DFT results

amorphous GaZnO_x (Ga/Zn = 2/1), O atom (bonded to 2 Ga and 1 Zn at 1.84 to 1.85 Å), defect-free quenched configuration #8
functional: LAK on r2SCAN geometries
remark: such values missed their lab check; a learned potential made the glass
quadrupole coupling C_Q of ¹⁷O: 4.71 MHz

amorphous InGaO_x (In/Ga = 1/5), O atom (bonded to 1 In and 2 Ga at 1.82 to 2.13 Å), defect-free quenched configuration #5
functional: r2SCAN with semicore states
remark: such values missed their lab check; a learned potential made the glass
quadrupole coupling C_Q of ¹⁷O: 6.46 MHz